r2SCAN + Landauer transport gives interstitial O at the asymmetric 64° grain boundary (8 -9 1 12)/(3 2 -5 -18) in hcp Ru (site ranked 151 of 159 from the most stable by a learned potential, 0.8 solute atoms per nm²) (remark: this method missed its lab check on pure metals' clean boundaries) an impurity-induced excess boundary resistance (resistance × area) of 0.064 fΩ m², a Sharvin-corrected specific resistance of 0.756 fΩ m², a mean electron reflectivity seen from the (8 -9 1 12) grain of 55.7 %, a mean electron reflectivity seen from the (3 2 -5 -18) grain of 57.5 % and a Landauer conductance per unit cross-sectional area of 0.7489 ×10¹⁵ S/m².